Simulation summary

1. ordered Sn0.5Si0.5C (space group #186), -1.5% uniaxial strain along [11-20]: DFT-LDA reciprocal of the direction-averaged inverse hole effective mass 0.515 m_e
2. SnSi5Ge6 (space group Pm): GFN1-xTB (tight binding) reciprocal of the direction-averaged inverse hole effective mass 0.159 m_e, VRH shear modulus G 35.40 GPa, VRH-averaged elastic modulus E 91.58 GPa, Poisson's ratio (Voigt–Reuss–Hill average) 0.294, theoretical Vickers hardness (H_v, empirical model) 5.345 GPa
3. GeSi5C5Sn (space group #146), +1% biaxial strain in the (0001) plane: MS2 reciprocal of the direction-averaged inverse hole effective mass 0.615 m_e, ΔE vs. the undeformed cell 3.460 meV per atom, average in-plane stress (tensile positive) 4.617 GPa
4. ordered Hf1.5Zr1.5N2O3 (space group #8): DFT (PBEsol) (remark: doubtful) reciprocal of the direction-averaged inverse hole effective mass 1.343 m_e
5. AlBNAs (space group #187): PBEsol+D3(BJ) reciprocal of the direction-averaged inverse hole effective mass 0.163 m_e
6. LuAlSi2O7 (space group #15), on the lattice of LuScSi2O7: mBJ (remark: doubtful) reciprocal of the direction-averaged inverse hole effective mass 2.977 m_e
7. MnBi2Se2Te2, sheet: WC reciprocal of the direction-averaged inverse hole effective mass 0.221 m_e, largest single-site spin moment (m_max) 4.032 Bohr magnetons
8. GeSi4C5 (space group I-4m2): vdW-DF-C09 reciprocal of the direction-averaged inverse hole effective mass 0.470 m_e
9. ScGaN2 (space group P-4m2), +4.5% uniaxial strain along [100]: DFT-LDA reciprocal of the direction-averaged inverse hole effective mass 1.329 m_e, ΔE vs. the undeformed cell 13.29 meV per atom, uniaxial stress (+ tensile, − compressive) 7.179 GPa
10. ordered Cd0.5Zn0.5Te (space group #156), -0.75% biaxial strain in the (0001) plane: PBEsol+D3 reciprocal of the direction-averaged inverse hole effective mass 0.226 m_e, ΔE vs. the undeformed cell 0.808 meV per atom, average in-plane stress (tensile positive) -0.613 GPa
11. ordered AlP0.75As0.25 (space group #38): r2SCAN+rVV10 reciprocal of the direction-averaged inverse hole effective mass 0.331 m_e
12. scandium copper indium oxide ScCu2InO4 (space group #12), +1.5% uniaxial strain along [001]: PBE+D2 (remark: doubtful) reciprocal of the direction-averaged inverse hole effective mass 3.642 m_e
13. SiCO4 (space group #125): r2SCAN+rVV10 (remark: doubtful) reciprocal of the direction-averaged inverse hole effective mass 1.783 m_e
14. InAlO3 (space group P63/mmc), +1.5% biaxial strain in the (0001) plane, other dimensions held: LAK reciprocal of the direction-averaged inverse hole effective mass 1.493 m_e, ΔE vs. the undeformed cell 5.804 meV per atom, average in-plane stress (tensile positive) 6.333 GPa
15. ordered AlTe0.5Se0.5 (space group #156): rev-vdW-DF2 reciprocal of the direction-averaged inverse hole effective mass 0.326 m_e
16. rhombohedral CsGeBr3 (space group #160), on the lattice of CsGeCl3: DFT (PBE) reciprocal of the direction-averaged inverse hole effective mass 0.073 m_e